We ran r2SCAN+rVV10 on EtI adsorbed on amorphous Si3N4 with 4.3 NH2 and 4.3 NH per nm² (undissociated, 0.86 molecules/nm²) (remark: one small patch, and a learned potential made the glass; the surface is metastable, as it has a lower form) and found that its shortest hydrogen bond donated by surface N-H groups, H···I distance is 2.88 Å, its largest change in I-C bond length on adsorption is 0.011 Å, its largest change in C-H bond length on adsorption is 0.007 Å and its largest change in C-C bond length on adsorption is -0.002 Å.
When SiMe3Cl adsorbed on Si0.5Ge0.5(100), with OH on each dimer's Si and H on its Ge, on alternate sides of the row (undissociated, 0.82 molecules/nm²) is calculated with r2SCAN+rVV10 (remark: one random arrangement of the alloy), the shortest hydrogen bond donated by surface O-H groups, H···Cl distance is 2.24 Å and the largest change in Si-Cl bond length on adsorption is 0.049 Å.
We ran r2SCAN+rVV10 on CH3I on α-cristobalite SiO2(101) with 4.9 single silanols per nm² (undissociated, 0.61 molecules/nm²) and found that its shortest hydrogen bond donated by surface O-H groups, H···I distance is 2.73 Å, its largest change in I-C bond length on adsorption is 0.006 Å and its largest change in C-H bond length on adsorption is 0.002 Å.
We ran r2SCAN+rVV10 on CoCp(CO)2 adsorbed on TiN(111), with a full layer of O in the places of the next N, and H on one O in three (undissociated, 1.08 molecules/nm²) (remark: an idealized termination) and found that its shortest hydrogen bond donated by surface O-H groups, H···O distance is 2.23 Å, its largest change in Co-C bond length on adsorption is 0.054 Å and its largest change in C-C bond length on adsorption is 0.024 Å.
When atomic F adsorbed on 4H-SiC(0001), with one OH on each top Si atom (adsorbate loading of 1.02 per nm²) is calculated with r2SCAN+rVV10 (remark: a self-trapped state could be lower; the gap nearly closes, so it's sensitive to the cell and method; an idealized termination), the shortest hydrogen bond donated by surface O-H groups, H···F distance is 1.40 Å.
We ran r2SCAN+rVV10 on SiMe2Cl2 adsorbed on Si(100)-(2×1), with one OH and one H on each dimer, and every OH on the same side of the row (undissociated, 0.85 molecules/nm²) and found that its shortest hydrogen bond donated by surface O-H groups, H···Cl distance is 2.24 Å and its largest change in Si-Cl bond length on adsorption is 0.031 Å.